Computed values

| Formula | Space group | experiment | Functional | Remark | Energy of formation [eV/atom] |
|---|---|---|---|---|---|
| CaCuS2 | P4/mmm | - | WC | - | -1.15 |
| SnO | Pmn21 | SnO (tetragonal, P4/nmm): formation enthalpy -286 kJ/mol | SevenNet-0 (machine-learned potential) | doubtful: it includes the strain energy of another functional's geometry | -1.24 |
| ZnCd3Se4 | R-3m | - | WC | doubtful: it includes the strain energy of another functional's geometry | -0.46 |
| ScY2N3 | P-3m1 | - | PBEsol | - | -1.91 |
| CoFe4 | R-3m | - | MACE-MPA-0 (machine-learned potential) | - | -0.02 |
| TaScBa2O6 | P4/mmm | - | r²SCAN | doubtful: it includes the strain energy of another functional's geometry | -3.44 |
| AlScLa2O6 | P4/mmm | - | PBE | doubtful: it includes the strain energy of another functional's geometry | -3.28 |
| Ge2Sb2Se2Te3 | Cm | - | PBEsol | - | -0.11 |